Computed values

Sr2Fe2O5 (space group P4/mmm), spins ferromagnetic
functional: hybrid DFT (HSE06)
largest single-site spin moment (m<sub>max</sub>): 4.168 μ_B
measured: Sr2Fe2O5 (Pnma): ordered moment 4.5 μB (for Fe, 77 K)